## orthorhombic K2 Mn1 O2 in #72, ion: K, by: vacancy, directions: 1
a learned potential (on structures that it relaxed and DFT didn't) results
activation energy for potassium migration by the vacancy mechanism along the most favourable path, from a machine-learned interatomic potential: 0.02 eV

## hexagonal As1 O4 Tl3 in #186
GGA-PBE results
net spin moment: 0.00 μB per atom

## cubic Ba2 Gd1 O6 W1 in #225
r²SCAN results
G: 70 GPa
modulus of elasticity: 182 GPa

## tetragonal KOH·2H2O in #107
r²SCAN+rVV10 results
heat of formation: -1.24 eV per atom
measured: KOH(H2O)2 (phase not stated): formation enthalpy -251.2 kcal/mol (298.15 K)

## orthorhombic Ba1 Cu1 S3 Sm1 in #63
r²SCAN results
remark: 4f moments left out
net spin moment: 0.00 μB per atom

## LiBC in P63/mmc
derived from r²SCAN and from AFQMC on cohesion (with the RPA's size correction) results
AFQMC cohesive energy density: 0.723 eV/Å³

## NaPF6 in P-31c
r²SCAN results
heat of formation: -2.96 eV per atom

## tetragonal Co3 La2 O2 Se4 in #115
r²SCAN results
net spin moment: 0.00 μB per atom

## CoMnF6 in P312
r²SCAN+U results
computed minimum direct energy gap: 2.54 eV

## tetragonal Be2 Se4 Ti1 in #121
HSE06+D3 results
net spin moment: 0.00 μB per atom

## tetragonal Cr3 Mn2 O10 in #136
r²SCAN+U results
heat of formation: -1.97 eV per atom

## double perovskite Ba2CoMoO6, element: Mo
PET-OMat, harmonic (on a structure that the potential relaxed and DFT didn't) results
lowest zone-center optical phonon frequency (MLIP, imaginary shown as negative): 116 cm-1
maximum phonon frequency at Γ from a machine-learned interatomic potential (no NAC): 710 cm-1
MLIP-predicted frequency of the softest cell-doubling mode (negative for an unstable mode): 73 cm-1
MLIP minimum phonon frequency ω_min (negative if imaginary, otherwise 0): 0 cm-1
highest phonon frequency from a machine-learned interatomic potential: 723 cm-1
average vibrational frequency calculated with a machine-learned force field: 287 cm-1